AuPdRhZr [Pmmm, no. 47], +1.6% strain along [010], no Poisson relaxation | DFT-PBEsol (remark: without LO-TO splitting) | ω_max(Γ): 193 1/cm
LaSe2 [C2/m] | hybrid DFT (HSE06) | theoretical density: 5.557 g/cc | avg. NN distance r_NN: 2.808 Å | lattice parameter a: 8.415 Å | b-axis lattice constant: 5.374 Å | lattice parameter c: 7.952 Å | conventional unit cell angle β: 99.33 degrees
TiCu2Ag2S4 [I-42m, no. 121] | DFT (r2SCAN) | average electron effective mass: 1.19 m0
AuPtHf2 [Cmmm, no. 65] | MACE-MPA-0 (machine-learned potential) | enthalpy of formation: -0.70 eV/atom
VB [Pnma, no. 62], lattice fixed to that of MnB | DFT (r2SCAN) | wavenumber of the lowest-lying optical phonon at the Brillouin zone centre (negative if imaginary): 313.2 1/cm
AlZrHf2C4 [Pmmm, no. 47] | DFT-PBEsol | resistivity ρ at 300 K: 25.2 μΩ-cm
Ir3RuSc4 [I4/mmm, no. 139] | DFT (r2SCAN) | resistivity ρ at 300 K: 3.2 μΩ-cm
Ni2FeGe [Fm-3m, no. 225] | HSEsol | total magnetic moment per atom: 0.91 μB/atom
Zn2YCaGe2 [P-3m1, no. 164] | DFT-PBEsol | cell volume per atom: 20.4 Å³/atom
CdSc2 [Cmcm, no. 63] | DFT (LDA) (remark: doubtful: it includes the strain energy of another functional's geometry) | enthalpy of formation: -0.21 eV/atom
Ba3BN3 [P4/mmm, no. 123] | DFT-PBEsol (remark: doubtful) | reciprocal of the direction-averaged inverse hole effective mass: 0.499 m0
Pb5S3Te2 [I-4m2, no. 119] | DFT (r2SCAN) | enthalpy of formation: -0.39 eV/atom